| compound | method | remark | reaction barrier referenced to the separately adsorbed reactants [eV] |
|---|---|---|---|
| CH3OH* + Cl* → CH3O* + HCl* step on the (100) surface of Rh | rev-vdW-DF2 | this method missed its lab check; freeing the products takes more than this barrier; the path's real top is probably higher; only an estimate, as no saddle converged; a reactant or product has no intact minimum | 1.42 |
| the reaction Al(CH3)3* + MoF6* → Al(CH3)3F* + MoF5* on Mo(111) | rev-vdW-DF2 | this method missed its lab check; the path may rise further; a lower minimum lies just before the saddle; only an estimate, as no saddle converged; further bonds break past the saddle | 0.12 |